Simulation summary

LiFeP (space group P4/nmm), (100) face, thickness t = 9.2 Å by PBE (remark: doubtful) -> WF 4.26 eV
Ti$_{2}$N$_{2}$O (space group Cmc2$_{1}$), (010) face, thickness t = 12.1 Å by PBE -> electron affinity (EA) 2.76 eV
TaWS2Se2 (space group P-6m2) by vdW-DF-cx (remark: doubtful) -> density of states within about 0.4 eV of the Fermi energy 0.373 states/eV per atom
Si$_{2}$CGe (space group R3m), P$_{Si}$ center (next to 1 Ge and 3 Si), 1 out of 14 by rSCAN -> density of states within about 0.4 eV of the Fermi energy 0.161 states/eV per atom
YNb$_{5}$VSn$_{6}$ (space group Cmm2) by SCAN -> density of states within about 0.4 eV of the Fermi energy 0.413 states/eV per atom
perovskite YCrO$_{3}$, (100) face, thickness t = 11.2 Å by LDA (remark: not the ground state) -> maximum local spin moment 2.930 Bohr magnetons
ordered Hf$_{0.5}$Zr$_{0.5}$O$_{2}$ (space group Pmmn), neutral V$_{O}$ center (site 2 of 4), 48 atoms per supercell by PBE -> largest displacement of a host atom 0.110 Å
InVO3 (space group R-3) by PET-OMat-S (machine-learned potential) -> elastic tensor component C$_{44}$ 7.51 GPa